Computed values

SiHCl₃ on the unpassivated (111) face of bixbyite-phase In₂O₃ (coverage 0.56 per nm², reacted: split into SiHCl2 (on O) and Cl (on In), 1 Si-Cl bond opened) was studied in HSE06-D3//r²SCAN+rVV10 (remark: not checked against measurements; other products may be lower), where its reactive adsorption energy relative to the gas-phase molecule (negative = exothermic) equals -3.33 eV.
Within rev-vdW-DF2, MgCp2 adsorbed on bare Cu(100) (coverage 0.99 per nm², reacted: split into MgC5H5 (on Cu) and C5H5 (on Cu), 5 Mg-C bonds opened) (remark: the same calculation in r2SCAN+rVV10 missed its lab check; other products may be lower) is found to have a reactive adsorption energy relative to the gas-phase molecule (negative = exothermic) of -1.79 eV.
Within r²SCAN+rVV10, CO on GaN(101̄0) with every top Ga capped by one OH and every top N capped by one H (coverage 1.01 per nm², reacted: CHO2 (with OH from the surface, on Ga)) (remark: not checked against measurements; other products may be lower) is found to have a reactive adsorption energy relative to the gas-phase molecule (negative = exothermic) of -0.35 eV.
Si₂Cl₆ on hydroxylated β-Ga₂O₃(010) with 5.8 μ1-OH and 5.8 bridging OH per nm² (coverage 0.73 per nm², reacted: split into Si2Cl5 (on O) and Cl (on Ga), 1 Si-Cl bond opened) was studied in ωB97M-V//r²SCAN+rVV10 (remark: not checked against measurements; other products may be lower), where its reactive adsorption energy relative to the gas-phase molecule (negative = exothermic) equals -2.07 eV.
CoCp2 adsorbed on hydroxylated wurtzite ZnO(0001), with 5.6 bridging OH per nm² (coverage 0.92 per nm², reacted: split into CoC5H5 (on O) and C5H5 (on Zn), 5 Co-C bonds opened) was studied in RPBE-D3//r²SCAN+rVV10 (remark: not checked against measurements; the slab has an unscreened polarization field; other products may be lower), where its reactive adsorption energy relative to the gas-phase molecule (negative = exothermic) equals -1.81 eV.
Within r²SCAN+rVV10, Si₂Cl₆ adsorbed on a bare GaAs(110) slab (coverage 0.74 per nm², reacted: split into Si2Cl5 (on As) and Cl (on Ga), 1 Si-Cl bond opened) (remark: this method missed its lab check; other products may be lower) is found to have a reactive adsorption energy relative to the gas-phase molecule (negative = exothermic) of -1.43 eV.
Within RPBE-D3//r²SCAN+rVV10, SiH2Cl2 adsorbed on AlN(0001), with three F for every four top Al atoms (coverage 1.00 per nm², reacted: split into SiH2Cl (on Al and F) and Cl (on Al), 1 Si-Cl bond opened) (remark: not checked against measurements; the slab has an unscreened polarization field; other products may be lower) is found to have a reactive adsorption energy relative to the gas-phase molecule (negative = exothermic) of -1.64 eV.
EtSH adsorbed on α-cristobalite SiO2(101) with 4.9 OCH3 per nm² (coverage 0.61 per nm², reacted: split into C3H8S (with CH3 from the surface, unbound) and H (on O), 1 S-H bond opened) was studied in r²SCAN+rVV10 (remark: not checked against measurements; other products may be lower), where its reactive adsorption energy relative to the gas-phase molecule (negative = exothermic) equals -1.12 eV.
SiH3(NMe2) adsorbed on bare β-Si3N4(10-10) (coverage 0.76 per nm², reacted: split into SiC2H8N (on N) and H (on Si), 1 Si-H bond opened) was studied in HSE06-D3//r²SCAN+rVV10 (remark: not checked against measurements; other products may be lower), where its reactive adsorption energy relative to the gas-phase molecule (negative = exothermic) equals -4.50 eV.
F₂/Si(111):CH₃, with each top-layer Si bonded to a single CH₃ (coverage 0.87 per nm², reacted: split into CH3F (with CH3 from the surface, unbound) and F (on Si), 1 F-F bond opened) was studied in HSE06-D3//r²SCAN+rVV10 (remark: not checked against measurements), where its reactive adsorption energy relative to the gas-phase molecule (negative = exothermic) equals -5.97 eV.
NF₃ on free-standing monolayer MoS₂ with 1/16 of the top-layer S atoms removed (coverage 0.72 per nm², reacted: split into NF2 (unbound) and F (on Mo), 1 F-N bond opened) was studied in RPBE-D3//r²SCAN+rVV10 (remark: not checked against measurements; other products may be lower), where its reactive adsorption energy relative to the gas-phase molecule (negative = exothermic) equals -1.49 eV.
Within RPBE-D3//r²SCAN+rVV10, CF₂ on fluorinated anatase TiO₂(001) exposing 4.7 terminal F per 100 Å² (coverage 0.78 per nm², reacted: split into CF (on O and Ti) and F (on Ti), 1 C-F bond opened) (remark: not checked against measurements; the real surface's reconstruction is left out; other products may be lower) is found to have a reactive adsorption energy relative to the gas-phase molecule (negative = exothermic) of -1.59 eV.
RuO₄ on Ge(100)-(2×1) where every dimer carries one OH on one atom and one H on the other, the OH always on the same side of the row (coverage 0.78 per nm², reacted: RuO4H (with H from the surface, on Ge)) was studied in RPBE-D3//r²SCAN+rVV10 (remark: not checked against measurements; other products may be lower), where its reactive adsorption energy relative to the gas-phase molecule (negative = exothermic) equals -2.71 eV.
Within ωB97M-V//r²SCAN+rVV10, adsorption structure of BF₃ on bare, non-hydroxylated m-HfO₂(001) (coverage 0.95 per nm², reacted: split into BF2 (on Hf and O) and F (on Hf), 1 B-F bond opened) (remark: not checked against measurements; the surface is metastable, as it has a lower form; other products may be lower) is found to have a reactive adsorption energy relative to the gas-phase molecule (negative = exothermic) of -4.41 eV.